Calculated properties

formula & symmetry & functional & result \\
\hline
Rb2CaNpO6 & Fm-3m & r2SCAN & highest O NQR frequency 0.742 MHz \\
ordered ZrPdCuIn0.5Ga0.5 & P-4m2 & r2SCAN & highest Ga NQR frequency 0.877 MHz \\
Ba2FeCmO6 & Fm-3m & r²SCAN+U & highest O NQR frequency 1.50 MHz \\
RbLiTiI6 & P312 & r²SCAN+rVV10 & highest I NQR frequency 155 MHz \\
K2NaCoH6 & Fm-3m & r2SCAN & highest H NQR frequency 0.056 MHz \\
Sr2HfTaO6 & Fm-3m & r2SCAN & highest O NQR frequency 0.130 MHz \\
double perovskite Ba2InSbO6 & - & r2SCAN & highest O NQR frequency 2.03 MHz \\
Cs2AgBiBr6 & Fm-3m & r²SCAN+rVV10 & highest Br NQR frequency 102 MHz \\